crystal  space group  case  method  remark  result
WTi2  #139  (001) plane strained biaxially by -3%  HISS  -  lowest q = 0 optical phonon frequency ν_opt (minus sign if imaginary) 193.5 cm⁻¹
LiMn3S4F2  P-3m1  -  DFT (LDA)  -  magnetization M 1.19 μB/atom
Sn2Os3Nb2  #160  -  B3LYP+SOC  -  theoretical min. direct gap 1.648 eV
Sb2SiO5  #36  -  DFT (LDA)  doubtful: it includes the strain energy of another functional's geometry  formation energy from the elements -2.19 eV/atom